## W₂CrTe₄Se₂ (No. 156), spins ferromagnetic
r2SCAN results
density of states within about 0.4 eV of the Fermi energy: 0.380 states/eV per atom
spin polarisation of the electronic states near the Fermi level: 37.09 %
largest on-site spin moment: 2.841 Bohr magnetons

## Cu2FeGeSe4 (Pmn21)
PBEsol results
remark: not the ground state
density of states within about 0.4 eV of the Fermi energy: 0.430 states/eV per atom
spin polarisation of the electronic states near the Fermi level: -54.35 %
largest on-site spin moment: 3.018 Bohr magnetons

## Ga2Sn4BiAs (Aem2)
LDA results
density of states within about 0.4 eV of the Fermi energy: 0.165 states/eV per atom

## Ir7Co (I4/mmm)
LDA results
density of states within about 0.4 eV of the Fermi energy: 1.101 states/eV per atom
largest on-site spin moment: 0.970 Bohr magnetons

## Y₂Cu₄As₅ (No. 139)
HSE06 results
density of states within about 0.4 eV of the Fermi energy: 0.245 states/eV per atom

## Sn₅Ge₁₀Pb (No. 156), -1% biaxial strain in the (0001) plane
r2SCAN results
density of states within about 0.4 eV of the Fermi energy: 0.106 states/eV per atom
mean in-plane stress (negative in compression): -1.280 GPa

## Pd₁₂In₃Sn (No. 123), on the lattice of Ag12In3Sn
HSE06 results
density of states within about 0.4 eV of the Fermi energy: 0.496 states/eV per atom

## RuPtAl₂ (No. 123), P4/mmm order with 67% unlike pairs
r²SCAN+rVV10 results
density of states within about 0.4 eV of the Fermi energy: 0.169 states/eV per atom

## Pd₇Ge₄ (No. 44)
PBEsol results
density of states within about 0.4 eV of the Fermi energy: 0.336 states/eV per atom

## VSn₄S₁₀ (No. 164), on the lattice of VSn4Se10
r²SCAN+D3(BJ) results
density of states within about 0.4 eV of the Fermi energy: 0.195 states/eV per atom
spin polarisation of the electronic states near the Fermi level: 87.24 %
largest on-site spin moment: 1.619 Bohr magnetons

## Rh₂Pt₄In₇Sn (No. 6)
AM05 results
density of states within about 0.4 eV of the Fermi energy: 0.498 states/eV per atom

## Ga3B5N6As2 (Pmm2)
rev-vdW-DF2 results
density of states within about 0.4 eV of the Fermi energy: 0.224 states/eV per atom